Relaxed structures from a DFT study of an ordered monolayer of the thiol C6H6S (R-SH → RS* + H*, R = phenyl, H* on a surface anion) on bare GaN(10-10)

They can include metastable forms, forms that only their symmetry keeps from distorting, and reference structures, such as a clean host or a free molecule. Many lattices were held, and may come from another functional. Learned potentials proposed many of the starting structures, and made any amorphous part.

A slab (12 C, 24 Ga, 12 H, 24 N and 2 S atoms), relaxed in rev-vdW-DF2 with the first 24 atoms held:
74
Lattice="-8.053 1.5158 0 -0.3234 -6.0632 0 0 0 36" pbc="T T F"
N -2.652 -5.104 1
N -7.912 -2.072 1
N -5.12 -0.557 1
Ga -7.057 -3.647 1.248
Ga -4.265 -2.131 1.248
Ga -1.473 -0.616 1.248
Ga -1.551 -3.802 1.797
Ga -6.812 -0.77 1.797
Ga -4.02 0.746 1.797
N -5.271 -3.609 1.881
N -2.479 -2.093 1.881
N -7.74 0.939 1.881
N -1.259 -4.341 3.729
N -6.519 -1.309 3.729
N -3.727 0.207 3.729
Ga -0.334 -6.043 3.779
Ga -5.595 -3.012 3.779
Ga -2.803 -1.496 3.779
Ga -2.953 -4.549 4.622
N -6.677 -4.348 4.649
N -3.885 -2.832 4.649
Ga -8.214 -1.517 4.622
N -1.093 -1.316 4.649
Ga -5.422 -0.001 4.622
N -2.676 -5.106 6.481
Ga -6.974 -3.796 6.519
Ga -4.198 -2.26 6.513
N -7.895 -2.071 6.481
Ga -1.406 -0.748 6.505
N -5.122 -0.542 6.523
Ga -1.559 -3.786 7.353
N -2.496 -2.064 7.445
N -7.759 0.935 7.406
Ga -4.355 -5.288 7.463
N -5.274 -3.566 7.451
Ga -6.818 -0.768 7.458
N -1.248 -4.379 9.147
Ga -8.314 -4.554 9.263
Ga -5.639 -3.049 9.336
Ga -2.809 -1.493 9.285
N -6.524 -1.308 9.361
N -3.712 0.216 9.363
Ga -2.878 -4.518 10.174
N -6.706 -4.325 10.184
Ga -0.205 -3.111 10.176
N -3.87 -2.857 10.195
N -1.075 -1.355 10.17
Ga -5.48 0.1 10.319
H -1.222 -1.045 11.143
H -4.021 -2.566 11.175
S -1.25 -4.334 12.031
H -6.348 -3.938 12.404
S -4.959 -0.678 12.428
H -0.25 -1.761 12.987
C -1.79 -3.259 13.337
C -6.34 -4.324 13.427
C -1.106 -2.063 13.599
C -5.597 0.423 13.675
H -3.369 -4.607 13.963
C -2.841 -3.671 14.167
H -7.105 -2.5 14.273
C -6.782 -3.523 14.483
C -1.484 -1.275 14.687
H -0.945 -0.346 14.884
C -5.629 -0.068 14.993
H -5.31 -1.093 15.189
C -3.201 -2.881 15.258
C -2.528 -1.684 15.519
C -6.802 -4.006 15.793
H -4.022 -3.21 15.9
C -6.06 0.746 16.041
H -2.82 -1.064 16.37
H -7.145 -3.368 16.612
H -6.078 0.345 17.058

A slab (12 C, 24 Ga, 12 H, 24 N and 2 S atoms), relaxed in rev-vdW-DF2 with the first 24 atoms held:
74
Lattice="8.3763 4.5474 0 -2.4687 4.5474 0 0 0 36" pbc="T T F"
N 0.464 2.475 1
N 3.256 3.991 1
N 6.048 5.507 1
Ga 1.319 0.9 1.248
Ga 4.111 2.416 1.248
Ga 6.903 3.932 1.248
Ga -1.228 2.262 1.797
Ga 1.564 3.777 1.797
Ga 4.356 5.293 1.797
N -2.155 3.97 1.881
N 0.637 5.486 1.881
N 3.429 7.002 1.881
N -0.935 1.723 3.729
N 1.857 3.239 3.729
N 4.649 4.754 3.729
Ga -0.011 0.02 3.779
Ga 2.781 1.536 3.779
Ga 5.573 3.052 3.779
Ga 0.163 3.03 4.622
Ga 2.955 4.546 4.622
N -0.769 4.747 4.649
Ga 5.747 6.062 4.622
N 2.023 6.263 4.649
N 4.815 7.778 4.649
Ga 1.396 0.768 6.503
Ga 4.189 2.283 6.518
N 0.481 2.488 6.481
Ga 6.97 3.787 6.514
N 3.251 3.998 6.521
N 6.029 5.498 6.488
Ga -1.233 2.276 7.363
Ga 1.552 3.789 7.45
N -2.155 3.991 7.398
Ga 4.347 5.312 7.463
N 0.624 5.511 7.451
N 3.405 7.025 7.452
N -0.902 1.703 9.177
Ga 2.787 1.535 9.282
N 1.84 3.232 9.339
Ga 3.175 7.61 9.34
Ga 5.863 9.058 9.264
N 4.665 4.756 9.362
Ga 5.782 6.185 10.112
Ga 0.11 2.997 10.223
N -0.765 4.732 10.155
N 2.031 6.253 10.185
N 4.838 7.784 10.198
Ga 2.957 4.541 10.292
H -1.002 5.017 11.118
H 1.871 6.583 11.153
S -0.664 1.843 12.115
H 4.014 6.519 12.124
S 2.994 3.7 12.415
H 0.161 4.65 12.722
C 3.65 6.332 13.136
C -0.862 2.909 13.523
C 3.15 5.08 13.522
C -0.405 4.235 13.559
H 6.542 3.809 13.696
C 3.684 7.393 14.04
H 6.52 5.889 14.639
H 2.209 1.507 14.689
C -0.615 5.021 14.692
C 6.88 6.92 14.655
C 2.73 4.9 14.851
H 2.335 3.932 15.167
C 3.242 7.22 15.351
C -1.686 3.16 15.79
C -1.258 4.49 15.811
C 2.78 5.963 15.754
H 5.731 3.506 16.057
H -1.424 5.11 16.694
H 6.185 7.277 16.658
H 2.434 5.807 16.779

A slab (12 C, 24 Ga, 12 H, 24 N and 2 S atoms), relaxed in rev-vdW-DF2 with the first 24 atoms held:
74
Lattice="8.3763 4.5474 0 -2.4687 4.5474 0 0 0 36" pbc="T T F"
N 0.464 2.475 1
N 3.256 3.991 1
N 6.048 5.507 1
Ga 1.319 0.9 1.248
Ga 4.111 2.416 1.248
Ga 6.903 3.932 1.248
Ga -1.228 2.262 1.797
Ga 1.564 3.777 1.797
Ga 4.356 5.293 1.797
N -2.155 3.97 1.881
N 0.637 5.486 1.881
N 3.429 7.002 1.881
N -0.935 1.723 3.729
N 1.857 3.239 3.729
N 4.649 4.754 3.729
Ga -0.011 0.02 3.779
Ga 2.781 1.536 3.779
Ga 5.573 3.052 3.779
Ga 0.163 3.03 4.622
Ga 2.955 4.546 4.622
N -0.769 4.747 4.649
Ga 5.747 6.062 4.622
N 2.023 6.263 4.649
N 4.815 7.778 4.649
Ga 1.385 0.754 6.511
Ga 4.188 2.288 6.508
N 0.448 2.466 6.475
Ga 6.977 3.798 6.521
N 3.279 4.012 6.486
N 6.037 5.513 6.523
Ga 1.555 3.791 7.354
N 0.637 5.507 7.393
N 6.196 8.535 7.44
Ga -1.229 2.28 7.452
Ga 4.346 5.314 7.467
N 3.409 7.033 7.473
N 1.873 3.211 9.156
N -0.905 1.722 9.318
Ga 5.573 3.061 9.31
Ga -2.408 4.572 9.326
Ga 0.256 6.019 9.256
N 4.63 4.763 9.396
Ga 0.188 3.125 10.168
Ga 2.855 4.513 10.18
N -0.755 4.74 10.187
N 2.003 6.256 10.169
N 4.819 7.771 10.195
Ga 5.795 6.086 10.296
H 1.774 6.523 11.138
H 4.656 8.085 11.167
S 1.889 3.289 12.046
S 6.569 5.707 12.414
H 3.635 5.866 12.351
H -0.57 4.796 12.486
C 4 6.451 13.199
C -0.008 4.767 13.426
C 1.254 4.159 13.467
C 5.376 6.493 13.462
H 4.494 2.52 13.779
C 3.092 7.119 14.018
H 0.946 1.252 14.548
C -0.536 5.331 14.589
C 5.82 7.176 14.605
H 2.961 3.648 14.696
C 1.979 4.122 14.667
H 6.889 7.214 14.829
C 6.009 3.271 15.139
C 4.906 7.829 15.434
H 5.302 3.806 15.778
C 1.442 4.689 15.822
C 0.181 5.293 15.787
H 5.273 8.368 16.312
H -0.238 5.743 16.69
H 2.015 4.661 16.751

A slab (6 C, 16 Ga, 6 H, 16 N and 1 S atoms), relaxed in rev-vdW-DF2 with the first 16 atoms held:
45
Lattice="5.5842 3.0316 0 -2.4687 4.5474 0 0 0 36" pbc="T T F"
N 0.464 2.475 1
N 3.256 3.991 1
Ga 1.319 0.9 1.248
Ga 4.111 2.416 1.248
Ga -1.228 2.262 1.797
Ga 1.564 3.777 1.797
N -2.155 3.97 1.881
N 0.637 5.486 1.881
N -0.935 1.723 3.729
N 1.857 3.239 3.729
Ga -0.011 0.02 3.779
Ga 2.781 1.536 3.779
Ga 0.163 3.03 4.622
Ga 2.955 4.546 4.622
N -0.769 4.747 4.649
N 2.023 6.263 4.649
Ga 1.395 0.759 6.518
Ga 4.188 2.279 6.51
N 0.46 2.478 6.503
N 3.256 3.993 6.494
Ga 1.562 3.8 7.414
Ga 4.336 5.308 7.421
N 0.633 5.514 7.425
N 3.409 7.024 7.434
N 1.878 3.226 9.291
Ga -2.427 4.564 9.318
N 4.644 4.731 9.307
Ga 0.299 6.039 9.304
Ga 0.102 3.147 9.994
N -0.763 4.758 10.189
N 2.047 6.23 10.151
Ga 2.959 4.523 10.274
H 1.83 6.562 11.109
H -1.658 3.491 12.193
S 3.097 3.654 12.372
C -1.073 2.97 12.954
C 4.286 4.643 13.238
H 0.029 4.753 13.435
C -0.14 3.704 13.692
C 4.99 4.045 14.295
H 4.831 2.988 14.521
C 0.553 3.105 14.744
C 0.314 1.762 15.046
H 1.288 3.676 15.315
H 0.857 1.277 15.861

A slab (6 C, 16 Ga, 6 H, 16 N and 1 S atoms), relaxed in rev-vdW-DF2 with the first 16 atoms held:
45
Lattice="5.5842 3.0316 0 -2.4687 4.5474 0 0 0 36" pbc="T T F"
N 0.464 2.475 1
N 3.256 3.991 1
Ga 1.319 0.9 1.248
Ga 4.111 2.416 1.248
Ga -1.228 2.262 1.797
Ga 1.564 3.777 1.797
N -2.155 3.97 1.881
N 0.637 5.486 1.881
N -0.935 1.723 3.729
N 1.857 3.239 3.729
Ga -0.011 0.02 3.779
Ga 2.781 1.536 3.779
Ga 0.163 3.03 4.622
Ga 2.955 4.546 4.622
N -0.769 4.747 4.649
N 2.023 6.263 4.649
Ga 1.401 0.769 6.515
Ga 4.179 2.27 6.519
N 0.483 2.491 6.492
N 3.233 3.98 6.493
Ga -1.236 2.277 7.358
N -2.158 3.991 7.408
Ga 1.553 3.798 7.467
N 0.613 5.512 7.468
N -0.919 1.699 9.167
Ga 3.072 7.547 9.276
N 1.867 3.236 9.41
Ga 0.383 6.09 9.362
Ga 2.985 4.682 10.142
Ga 0.1 3 10.182
N -0.768 4.735 10.173
N 2.04 6.281 10.227
H -0.965 4.988 11.154
S -0.761 1.896 12.102
C -1.128 3.169 13.281
H 2.33 5.81 13.282
H 0.932 3.815 13.459
C 3.142 6.384 13.735
C -0.097 3.966 13.803
C 2.872 7.342 14.713
C -0.38 4.926 14.775
H 4.31 2.95 15.045
C 0.782 0.551 15.239
H 0.431 5.536 15.179
H 0.56 1.309 15.993

A slab (6 C, 16 Ga, 6 H, 16 N and 1 S atoms), relaxed in rev-vdW-DF2 with the first 16 atoms held:
45
Lattice="0.3234 6.0632 0 -5.2608 3.0316 0 0 0 36" pbc="T T F"
N -4.797 5.507 1
N -2.005 7.022 1
Ga -3.942 3.932 1.248
Ga -1.15 5.448 1.248
Ga -1.228 2.262 1.797
Ga -3.697 6.809 1.797
N -2.155 3.97 1.881
N -4.624 8.518 1.881
N -0.935 1.723 3.729
N -3.404 6.27 3.729
Ga -0.011 0.02 3.779
Ga -2.48 4.567 3.779
N -3.561 3.231 4.649
N -0.769 4.747 4.649
Ga -5.098 6.062 4.622
Ga -2.306 7.578 4.622
Ga -3.86 3.782 6.522
Ga -1.077 5.32 6.512
N -4.794 5.5 6.49
N -2.015 7.034 6.501
Ga -1.228 2.291 7.404
N -2.157 4.006 7.435
Ga -3.724 6.821 7.414
N -4.648 8.537 7.441
N -0.908 1.719 9.272
Ga -5.221 3.055 9.329
Ga -2.489 4.526 9.323
N -3.416 6.237 9.303
Ga -2.688 1.626 9.937
N -3.542 3.215 10.174
N -0.757 4.748 10.176
Ga -5.095 6.047 10.279
H -0.919 5.011 11.161
S 0.109 2.306 12.404
H -2.817 3.788 12.965
C -3.579 5.799 13.1
H -4.044 7.906 13.338
C -2.643 4.788 13.366
C -3.332 7.106 13.56
C -1.519 5.061 14.15
C -2.206 7.366 14.344
H -0.811 4.257 14.359
H -2.36 2.313 14.721
C -1.308 6.343 14.657
H -0.757 0.489 15.279

A slab (12 C, 40 Ga, 12 H, 40 N and 2 S atoms), relaxed in rev-vdW-DF2 with the first 40 atoms held:
106
Lattice="-2.1454 10.6106 0 -8.053 1.5158 0 0 0 36" pbc="T T F"
N -2.328 0.959 1
N -7.589 3.991 1
N -4.797 5.507 1
N -2.005 7.022 1
N -7.266 10.054 1
Ga -6.734 2.416 1.248
Ga -3.942 3.932 1.248
Ga -1.15 5.448 1.248
Ga -6.411 8.479 1.248
Ga -3.619 9.995 1.248
Ga -1.228 2.262 1.797
Ga -6.489 5.293 1.797
Ga -3.697 6.809 1.797
Ga -8.957 9.841 1.797
Ga -6.165 11.357 1.797
N -4.948 2.455 1.881
N -2.155 3.97 1.881
N -7.416 7.002 1.881
N -4.624 8.518 1.881
N -9.885 11.549 1.881
N -0.935 1.723 3.729
N -6.196 4.754 3.729
N -3.404 6.27 3.729
N -8.665 9.302 3.729
N -5.873 10.818 3.729
Ga -0.011 0.02 3.779
Ga -5.272 3.052 3.779
Ga -2.48 4.567 3.779
Ga -7.74 7.599 3.779
Ga -4.948 9.115 3.779
Ga -2.63 1.514 4.622
N -6.354 1.715 4.649
N -3.561 3.231 4.649
Ga -7.89 4.546 4.622
Ga -5.098 6.062 4.622
N -8.822 6.263 4.649
Ga -2.306 7.578 4.622
N -6.03 7.778 4.649
N -3.238 9.294 4.649
Ga -7.567 10.609 4.622
N -2.336 0.95 6.487
Ga -6.658 2.27 6.519
Ga -3.867 3.795 6.511
N -7.589 3.995 6.489
Ga -1.074 5.313 6.521
N -4.79 5.514 6.489
N -2.003 7.031 6.517
Ga -6.342 8.347 6.512
Ga -3.534 9.848 6.521
N -7.274 10.058 6.503
Ga -4.036 0.764 7.419
Ga -1.245 2.265 7.384
N -4.949 2.484 7.425
N -2.173 3.986 7.437
Ga -6.492 5.326 7.385
Ga -3.712 6.828 7.425
N -7.428 7.038 7.445
N -4.648 8.536 7.425
N -9.897 11.577 7.434
Ga -8.961 9.872 7.454
N -6.178 4.733 9.243
N -0.926 1.69 9.268
Ga -5.316 2.982 9.301
Ga -2.429 4.565 9.312
N -3.414 6.239 9.314
Ga -7.764 7.575 9.336
Ga -4.902 9.119 9.294
N -5.872 10.813 9.283
N -8.641 9.305 9.368
Ga -10.158 12.094 9.368
Ga -7.951 4.665 9.923
Ga -2.63 1.519 10.11
Ga -2.376 7.679 10.07
N -6.008 7.762 10.146
N -6.363 1.75 10.23
N -3.549 3.205 10.168
Ga -5.131 6.039 10.21
N -8.818 6.256 10.212
N -3.247 9.29 10.184
Ga -7.59 10.725 10.269
H -3.749 3.508 11.136
H -6.135 8.092 11.117
H -3.964 10.42 11.798
H -2.278 5.446 12.061
C -2.167 0.753 12.257
H -8.211 3.068 12.341
S -5.17 5.343 12.385
S -6.821 10.187 12.439
C -1.204 1.723 12.631
C -2.611 6.348 12.584
C -3.513 0.874 12.698
H -8.654 8.591 12.777
C -3.967 6.538 12.915
C -1.651 7.277 12.997
C -3.876 2.024 13.424
C -1.576 2.838 13.371
H -0.837 3.593 13.645
H -4.915 2.153 13.732
C -4.336 7.67 13.653
C -2.025 8.413 13.721
C -2.92 2.984 13.754
H -5.386 7.829 13.905
C -3.368 8.598 14.049
H -9.318 10.653 14.017
H -3.225 3.866 14.321
H -3.676 9.479 14.618

A slab (12 C, 40 Ga, 12 H, 40 N and 2 S atoms), relaxed in rev-vdW-DF2 with the first 40 atoms held:
106
Lattice="-2.1454 10.6106 0 -8.053 1.5158 0 0 0 36" pbc="T T F"
N -2.328 0.959 1
N -7.589 3.991 1
N -4.797 5.507 1
N -2.005 7.022 1
N -7.266 10.054 1
Ga -6.734 2.416 1.248
Ga -3.942 3.932 1.248
Ga -1.15 5.448 1.248
Ga -6.411 8.479 1.248
Ga -3.619 9.995 1.248
Ga -1.228 2.262 1.797
Ga -6.489 5.293 1.797
Ga -3.697 6.809 1.797
Ga -8.957 9.841 1.797
Ga -6.165 11.357 1.797
N -4.948 2.455 1.881
N -2.155 3.97 1.881
N -7.416 7.002 1.881
N -4.624 8.518 1.881
N -9.885 11.549 1.881
N -0.935 1.723 3.729
N -6.196 4.754 3.729
N -3.404 6.27 3.729
N -8.665 9.302 3.729
N -5.873 10.818 3.729
Ga -0.011 0.02 3.779
Ga -5.272 3.052 3.779
Ga -2.48 4.567 3.779
Ga -7.74 7.599 3.779
Ga -4.948 9.115 3.779
Ga -2.63 1.514 4.622
N -6.354 1.715 4.649
N -3.561 3.231 4.649
Ga -7.89 4.546 4.622
Ga -5.098 6.062 4.622
N -8.822 6.263 4.649
Ga -2.306 7.578 4.622
N -6.03 7.778 4.649
N -3.238 9.294 4.649
Ga -7.567 10.609 4.622
N -2.326 0.96 6.497
Ga -6.665 2.283 6.512
Ga -3.865 3.789 6.522
N -7.586 4.003 6.497
Ga -1.078 5.307 6.523
N -4.8 5.505 6.498
N -2.009 7.029 6.511
Ga -6.332 8.339 6.51
Ga -3.539 9.85 6.52
N -7.27 10.052 6.487
Ga -4.043 0.761 7.392
Ga -1.237 2.3 7.393
N -4.976 2.472 7.43
N -2.177 4 7.435
Ga -6.492 5.322 7.426
Ga -3.716 6.813 7.43
N -7.421 7.035 7.426
N -4.639 8.533 7.428
Ga -8.959 9.867 7.418
N -9.89 11.58 7.441
N -0.9 1.697 9.297
Ga -5.231 3.045 9.311
N -6.189 4.738 9.301
N -3.427 6.249 9.326
Ga -7.77 7.56 9.303
Ga -4.895 9.094 9.308
N -8.638 9.308 9.31
Ga -2.175 10.572 9.327
N -5.867 10.784 9.255
Ga -2.472 4.545 9.383
Ga -2.696 1.628 9.922
Ga -7.957 4.679 10.048
Ga -2.364 7.681 10.01
N -6.022 7.749 10.141
N -6.343 1.69 10.172
N -3.564 3.205 10.179
N -8.838 6.293 10.174
N -3.245 9.291 10.212
Ga -7.531 10.605 10.245
Ga -5.115 6.031 10.285
H -6.474 1.992 11.15
H -6.175 8.092 11.104
H -7.84 5.788 12.318
H -9.729 10.466 12.268
S -6.795 10.122 12.356
S -4.916 5.476 12.504
C -7.605 4.748 12.554
H -1.638 2.692 12.705
C -6.259 4.362 12.753
C -0.607 2.347 12.851
C -9.48 9.575 12.852
C -8.137 9.203 13.054
C -6.002 3.083 13.276
H -3.491 7.684 13.339
C -0.336 1.08 13.368
H -4.969 2.765 13.431
C -2.456 7.364 13.491
H -1.151 0.391 13.604
C -7.057 2.228 13.604
C -7.851 8.112 13.886
H -6.812 7.8 14.029
H -8.976 11.862 14.036
C -2.164 6.287 14.332
C -8.887 7.426 14.524
H -2.971 5.743 14.823
H -8.647 6.579 15.172

A slab (12 C, 40 Ga, 12 H, 40 N and 2 S atoms), relaxed in rev-vdW-DF2 with the first 40 atoms held:
106
Lattice="-2.1454 10.6106 0 -8.053 1.5158 0 0 0 36" pbc="T T F"
N -2.328 0.959 1
N -7.589 3.991 1
N -4.797 5.507 1
N -2.005 7.022 1
N -7.266 10.054 1
Ga -6.734 2.416 1.248
Ga -3.942 3.932 1.248
Ga -1.15 5.448 1.248
Ga -6.411 8.479 1.248
Ga -3.619 9.995 1.248
Ga -1.228 2.262 1.797
Ga -6.489 5.293 1.797
Ga -3.697 6.809 1.797
Ga -8.957 9.841 1.797
Ga -6.165 11.357 1.797
N -4.948 2.455 1.881
N -2.155 3.97 1.881
N -7.416 7.002 1.881
N -4.624 8.518 1.881
N -9.885 11.549 1.881
N -0.935 1.723 3.729
N -6.196 4.754 3.729
N -3.404 6.27 3.729
N -8.665 9.302 3.729
N -5.873 10.818 3.729
Ga -0.011 0.02 3.779
Ga -5.272 3.052 3.779
Ga -2.48 4.567 3.779
Ga -7.74 7.599 3.779
Ga -4.948 9.115 3.779
Ga -2.63 1.514 4.622
N -6.354 1.715 4.649
N -3.561 3.231 4.649
Ga -7.89 4.546 4.622
Ga -5.098 6.062 4.622
N -8.822 6.263 4.649
Ga -2.306 7.578 4.622
N -6.03 7.778 4.649
N -3.238 9.294 4.649
Ga -7.567 10.609 4.622
N -2.326 0.969 6.503
Ga -6.661 2.281 6.522
Ga -3.869 3.791 6.514
N -7.597 3.994 6.517
N -4.808 5.502 6.492
Ga -9.123 6.815 6.519
N -2.005 7.022 6.488
Ga -6.337 8.335 6.516
Ga -3.542 9.866 6.511
N -7.257 10.064 6.49
Ga -4.027 0.778 7.417
Ga -1.243 2.274 7.45
N -4.96 2.487 7.44
N -2.176 3.982 7.431
Ga -6.5 5.321 7.443
Ga -3.721 6.823 7.379
N -7.432 7.028 7.422
N -4.624 8.548 7.417
Ga -8.959 9.865 7.38
N -9.909 11.575 7.453
N -3.393 6.234 9.243
Ga -8.002 1.561 9.343
Ga -5.306 3.02 9.322
Ga -2.417 4.544 9.306
N -6.181 4.754 9.325
Ga -5.008 9.058 9.285
N -8.631 9.286 9.264
N -5.869 10.806 9.276
N -0.949 1.714 9.375
Ga -7.694 7.544 9.351
Ga -2.322 7.604 9.923
Ga -7.94 4.687 10.117
Ga -7.622 10.716 10.076
N -6.353 1.727 10.227
N -3.554 3.208 10.165
Ga -5.102 6.149 10.218
N -8.841 6.301 10.218
N -6.021 7.773 10.168
N -3.229 9.257 10.166
Ga -2.672 1.489 10.267
H -3.72 3.568 11.122
H -3.432 9.496 11.15
H -6.571 9.005 11.756
H -6.216 3.391 12.051
H -8.92 8.514 12.299
C -7.171 9.779 12.269
S -4.403 5.626 12.371
S -2.702 0.695 12.466
C -6.752 4.212 12.538
C -8.509 9.483 12.613
H -0.489 1.529 12.712
C -6.569 10.972 12.734
C -8.085 4.013 12.917
C -6.092 5.412 12.871
C -9.261 10.375 13.37
C -5.195 1.254 13.499
C -0.739 3.49 13.599
C -6.802 6.403 13.56
H -2.244 8.629 13.634
H -6.301 7.34 13.812
C -8.666 11.568 13.806
H -4.742 2.184 13.853
H -1.784 3.328 13.87
C -8.14 6.197 13.917
H -7.102 1.666 14.401
H -8.676 6.983 14.455
